DFT results

PBEsol ΔSCF on r2SCAN+rVV10 geometries predicts that a C atom (in C4H15HfN2O3Si; bonded to 3 H and N; C-N 1.45 Å) of the adsorbed product of the step Hf-O-H* + SiH(NMe2)3 → Hf-O-SiH(NMe2)2* + HNMe2 (earlier: HfCl4 binds at O-H and loses Cl as HCl, then H2O replaces the grafted group's Cl with OH, releasing HCl (three times)) on α-cristobalite SiO$_{2}$(101) surface with 4.9 single silanol groups per nm² (coverage 0.61 × 10¹⁴ cm⁻²) (remark: its lab check passed, but had no case like this; the product may have lower forms) has a core-level C 1s binding energy (from the vacuum level of the adsorbate-free surface, calibrated to one measured line) of 290.93 eV.